Calculated properties

Task: estimate the r2SCAN+rVV10 result for adsorbed Si₂Cl₆ on amorphous HfO₂ at an OH coverage of 6.7 groups per nm² (coverage 0.84 per nm², intact) (remark: one small patch, and a learned potential made the glass; at best metastable, as a reacted form is lower in r2SCAN+rVV10).
Answer: shortest Cl_ads–Hf_surf bond distance 2.67 Å, shortest Si_ads–O_surf bond distance 1.76 Å, smallest H-acceptor separation among surface-donated O-H···Cl hydrogen bonds 2.15 Å, largest Si-Cl bond length change upon adsorption 0.347 Å and maximum change in Si–Si bond length upon adsorption 0.046 Å